Computed values

Crystal; Symmetry; Case; Method; Result
rhombohedral MoGeO2; R-3m; -1% uniaxial strain along [11-20]; WC; mean carrier speed at the Fermi energy 6.181 10⁵ m/s
tetragonal Mg2PtSn; P4/mmm; -; GGA-PBEsol; "density of states within about 0.2 eV of the Fermi energy 0.391 states/eV per atom; Drude ħω_p (rms average over x, y and z) 7.819 eV; intraband plasma energy for polarisation parallel to the basal plane 8.293 eV; c-axis Drude plasma frequency 6.775 eV; product of resistivity and electron mean free path, averaged over directions 9.443 10⁻¹⁶ Ω m²; basal-plane ρλ 8.557 10⁻¹⁶ Ω m²"
orthorhombic ordered Hg0.8Cd0.2Se0.4Te0.6; Imm2; +1% biaxial strain in the (010) plane; SOGGA; lowest optical-branch frequency at the BZ center (negative for an imaginary mode) 19.16 1/cm
orthorhombic WTa3; Cmmm; -; r²SCAN; "ρ_calc 17.33 g cm⁻³; mean NN distance 2.776 Å; lattice parameter along the a axis 3.243 Å; b 4.671 Å; c lattice constant 9.197 Å; mean distance d_avg of the 8 nearest atoms from the Ta site 2.838 Å"